Calculated properties

## CaZn2 (space group P63/mmc, hexagonal), DFT-r2SCAN optimised crystal structure
r2SCAN meta-GGA results
mean Fermi velocity: 6.60 ×10⁵ m/s

## La7Ni3 (space group P63mc, hexagonal), DFT-r2SCAN optimised crystal structure
DFT (PBEsol) results
mean Fermi velocity: 2.02 ×10⁵ m/s

## ScSn2 (space group I41/amd, tetragonal), DFT-r2SCAN optimised crystal structure
r2SCAN meta-GGA results
mean Fermi velocity: 6.33 ×10⁵ m/s

## Hg11K3 (space group Immm, orthorhombic), r2SCAN-relaxed structure, a < b < c
r2SCAN + spin-orbit coupling results
mean Fermi velocity: 5.99 ×10⁵ m/s

## HgPbSr (space group P63mc, hexagonal), DFT-r2SCAN optimised crystal structure
HSE06 hybrid DFT results
mean Fermi velocity: 6.32 ×10⁵ m/s

## Cu2PTi (space group I41/amd, tetragonal), DFT-r2SCAN optimised crystal structure
LAK results
mean Fermi velocity: 3.53 ×10⁵ m/s

## YRh3Si2 (space group Imma), r2SCAN structure, axes c < a < b
LAK results
mean Fermi velocity: 5.74 ×10⁵ m/s

## CuAl2-type NiZr2, DFT-r2SCAN optimised crystal structure
HSE06 hybrid DFT results
mean Fermi velocity: 3.50 ×10⁵ m/s